DFT results

## HZO in Pc, monoclinic, fluorine incorporated on the oxygen sublattice adjacent to strontium incorporated on the hafnium sublattice, polar orthorhombic phase, Hf and Zr in alternate (001) planes, charge 0, spin 1/2, on the O site with 2 Hf and 1 Zr at a mean 2.11 Å, about C1 symmetry, nucleus: Hf with 7 O at 2.09 to 2.19 Å, 2.12 Å from the atom with the most spin
hybrid DFT (HSE06) results
remark: this charge is never the stable one; the defect's images may have set the spin's place
net spin on the atom (in its Voronoi cell): -0.006 electrons
net p spin on the atom (in its PAW sphere): -0.001 electrons
net d spin on the atom (in its PAW sphere): -0.006 electrons

## gallium arsenide, oxygen incorporated on the arsenic sublattice adjacent to hydrogen at an interstitial site, charge +1, spin 1/2, about Cs symmetry, nucleus: Ga with 4 As at 2.45 to 2.46 Å, 3.95 Å from the atom with the most spin
PBEsol on HSE06 geometries results
remark: this charge is never the stable one
net spin on the atom (in its Voronoi cell): 0.022 electrons

## zircon-type ZrSiO4, fluorine incorporated on the oxygen sublattice adjacent to lanthanum incorporated on the zirconium sublattice, charge -1, spin 1/2, about Cs symmetry, nucleus: La with 7 O at 2.31 to 2.48 Å and 1 F at 2.54 Å, part of the defect, 3.78 Å from the atom with the most spin
hybrid DFT (HSE06) results
remark: this charge is never the stable one
net spin on the atom (in its Voronoi cell): 0.000 electrons

## 4H-silicon carbide, scandium incorporated on the silicon sublattice adjacent to oxygen at an interstitial site, 4H polytype, charge 0, spin 1/2, on the quasi-cubic site of Si, about Cs symmetry, nucleus: Si with 4 C at 1.84 to 1.93 Å, 4.8 Å from the atom with the most spin
PBEsol on HSE06 geometries results
net spin on the atom (in its Voronoi cell): 0.011 electrons

## germanium, phosphorus substitutional adjacent to the vacancy, at the measured lattice, charge 0, spin 1/2, about Cs symmetry, nucleus: Ge with 3 Ge at 2.47 to 2.56 Å, 3.51 Å from the atom with the most spin, mean of 2 alike
hybrid DFT (HSE06) results
remark: probably depends on the cell's size; sensitive to the k-mesh
net spin on the atom (in its Voronoi cell): 0.042 electrons
net s spin on the atom (in its PAW sphere): 0.009 electrons
net p spin on the atom (in its PAW sphere): 0.013 electrons
net d spin on the atom (in its PAW sphere): 0.002 electrons

## aluminum nitride, iridium incorporated on the aluminum sublattice, charge -1, spin 3/2, about C3v symmetry, nucleus: Ir with 4 N at 2.10 to 2.14 Å, part of the defect and with the most spin
PBEsol on HSE06 geometries results
net spin on the atom (in its Voronoi cell): 1.717 electrons

## monoclinic hafnium oxide in P2_1/c, monoclinic, titanium incorporated on the hafnium sublattice adjacent to zirconium incorporated on the hafnium sublattice, charge +1, spin 1/2, about C1 symmetry, nucleus: Ti with 7 O at 1.88 to 2.24 Å, part of the defect, 2.06 Å from the atom with the most spin
PBEsol on HSE06 geometries results
net spin on the atom (in its Voronoi cell): -0.026 electrons

## gallium phosphide, germanium incorporated on the phosphorus sublattice, charge 0, spin 1/2, about C1 symmetry, nucleus: Ga with 3 P at 2.36 to 2.37 Å and 1 Ge at 2.38 Å, 2.38 Å from the atom with the most spin
hybrid DFT (HSE06) results
remark: sensitive to the k-mesh
net spin on the atom (in its Voronoi cell): 0.001 electrons
net s spin on the atom (in its PAW sphere): -0.003 electrons
net p spin on the atom (in its PAW sphere): -0.005 electrons
net d spin on the atom (in its PAW sphere): 0.007 electrons

## corundum (alumina), hafnium incorporated on the aluminum sublattice adjacent to an aluminum monovacancy, charge -1, spin 1/2, about C1 symmetry, nucleus: Hf with 6 O at 1.89 to 2.23 Å, part of the defect, 7.06 Å from the atom with the most spin
hybrid DFT (HSE06) results
net spin on the atom (in its Voronoi cell): 0.000 electrons

## Si2N2O in Cmc21, C on N's site next to O on N's site, charge +1, spin 1/2, about C1 symmetry, nucleus: Si with 1 O at 1.61 Å, 2 N at 1.72 to 1.73 Å and 1 C at 1.81 Å, 1.81 Å from the atom with the most spin
DD-PBE0 on HSE06 geometries results
net spin on the atom (in its Voronoi cell): 0.012 electrons

## anatase TiO2 in I41/amd, Cr on Ti's site, charge 0, spin 1, about C2v symmetry, nucleus: Cr with 6 O at 1.77 to 2.06 Å, part of the defect and with the most spin
hybrid DFT (HSE06) results
net spin on the atom (in its Voronoi cell): 2.003 electrons
net s spin on the atom (in its PAW sphere): 0.017 electrons
net p spin on the atom (in its PAW sphere): 0.021 electrons
net d spin on the atom (in its PAW sphere): 1.989 electrons

## carbon in Fd-3m, cubic, boron substitutional adjacent to a sulfur substitutional, charge 0, spin 1/2, about Cs symmetry, nucleus: S with 3 C at 1.70 to 1.76 Å and 1 B at 1.72 Å, part of the defect and with the most spin
r2SCAN on HSE06 geometries results
net spin on the atom (in its Voronoi cell): 0.333 electrons